Computed values

At the r2SCAN-L level, Mg₃CdO₄ (P-6m2) shows an electron band mass of 0.32 m_0.